According to PBE0-D3(BJ)/SMD//B3LYP-D4, the aqueous cleavage of the Ga-O bond of Ga(OH)2(H2O)-OGa(OH)2(H2O) (a cluster model of Ga2O3) by acid hydrolysis with H3O⁺ (3 further explicit waters, etchant at 1 mol/L, hydrolysis) (remark: this method missed its lab check; includes the metal's uptake of water; the metal may hold too few waters; forms with a further bridge, which can be much lower, were left out) has a G_rel of the reactant complex (RC) at 25 °C, with the infinitely separated reactants set to zero of -12.5 kJ mol⁻¹, a free energy barrier to Ga–O bond breaking measured from the isolated reactants at 25 °C of 20.0 kJ mol⁻¹ and a Gibbs free energy of the product complex relative to the separated reactants at 25 °C of -7.1 kJ mol⁻¹.
At the LAK with a full core hole on r²SCAN geometries level, an O atom (neighbours In at 2.02 Å (which has 5 O), In at 2.08 Å (5 O), In at 2.12 Å (6 O)) in a-InGaZnO (In:Ga:Zn = 10:1:1) (undefected host, quenched structure no. 7, broadening width 1 eV, energies corrected to reproduce the experimental peak in ZnO) (remark: not checked against measurements; a learned potential made the glass) shows an O K-edge XANES peak height (absolute cross section, peak 1 of 2) of 0.78 Mb and an O K-edge absorption cross section at the 2nd of 2 peaks of 0.89 Mb.
At the transition-state theory on r²SCAN+rVV10 level, the reaction O-Sn(OMe)3* + H2O → O-Sn(OH)(OMe)2* + MeOH (co-reactant's ligand exchange; following O-H* + Sn(OMe)4 → O-Sn(OMe)3* + MeOH; the grafted Sn is bonded to two O and one OH of the surface) on OH-terminated β-Ga2O3(010) with 5.8 terminal OH/nm² plus 5.8 bridging OH/nm² (surface supercell of 1.37 nm²) (remark: this method missed its lab check on barriers) shows a log rate (base 10, s⁻¹ per free site) with the gas at 1 Torr as the initial state, at 100 °C of -3.0, a log rate (base 10, s⁻¹ per free site) with the gas at 1 Torr as the initial state, at 200 °C of -2.0, a log rate (base 10, s⁻¹ per free site) with the gas at 1 Torr as the initial state, at 300 °C of -1.4, a log rate (base 10, s⁻¹ per free site) with the gas at 1 Torr as the initial state, at 400 °C of -1.0, a log10(k/s⁻¹) from the adsorbed state at 100 °C of -1.0 and a log10(k/s⁻¹) from the adsorbed state at 200 °C of 1.7.
According to HSE06, a Ga dangling bond (backed by three N) near the interface of Si3N4 on GaN(1-100) (0.6 Å into the GaN from interface 1) (remark: one site in one model; this method failed its lab check on Si and SiC) has a (+1/0) charge transition level above the VBM of GaN of 3.06 eV.
At the HSE06 + transition-state theory with r²SCAN prefactors level, an O vacancy in amorphous In-Zn oxide (In:Zn = 1:1) (162-atom sample no. 3) (remark: a learned potential made the glass; not checked against measurements; corrected for the glass's own relaxation) shows a lg(D / cm² s⁻¹) at 100 °C for q = +2 of -16.6, a lg(D / cm² s⁻¹) at 200 °C for q = +2 of -13.6 and a lg(D / cm² s⁻¹) at 300 °C for q = +2 of -11.7.
According to PBE0-D3(BJ)//ωB97X-D3(BJ), the initial complex of Ir(CH3)F5 with Al(CH3)3 on the gas-phase ligand-exchange pathway to Ir(CH3)2F4 + Al(CH3)2F (spin multiplicity 4) (remark: not checked against measurements; strong spin-orbit coupling is left out) has an enthalpy at 298 K with respect to the infinitely separated reactants of -253.5 kJ mol⁻¹.
According to G0W0@ωB97X-D3(BJ)//ωB97X-D3(BJ), gaseous SnH2(OH) (name: dihydrido(hydroxo)tin) (remark: not checked against measurements) has a binding energy of occupied level 1 counted down from the HOMO, degenerate levels counted once of 8.6 eV, a binding energy of occupied level 2 counted down from the HOMO, degenerate levels counted once of 11.2 eV, a binding energy of occupied level 3 counted down from the HOMO, degenerate levels counted once of 11.6 eV, a binding energy of occupied level 4 counted down from the HOMO, degenerate levels counted once of 12.2 eV, a binding energy of occupied level 5 counted down from the HOMO, degenerate levels counted once of 12.2 eV and a binding energy of occupied level 6 counted down from the HOMO, degenerate levels counted once of 12.6 eV.
According to r2SCAN, an O atom (bonded to 3 Ga; 2.81 Å from the defect) at an O vacancy with one H 2.8 Å away (charge -1; as H on metal; the missing O was bonded to 3 Ga; the metals nearest to the vacant site are Ga at 1.5 Å, Ga at 1.7 Å, Ga at 2.2 Å, Ga at 3.2 Å and Ga at 3.3 Å) in non-crystalline In-Ga oxide of metal composition In:Ga = 1:5 (remark: not checked against measurements; a learned potential made the glass; metals trap two of the electrons, and in HSE06 such forms are almost never as stable as charge +1; without the cell's charged background, about 0.2 eV higher per unit of positive charge; with the core hole its sign may differ) has an initial-state O 1s core-level binding energy shift relative to the O average in the defect-free film of -0.47 eV and an O 1s binding energy shift without final-state effects, relative to the same atom in the absence of the defect of 0.28 eV.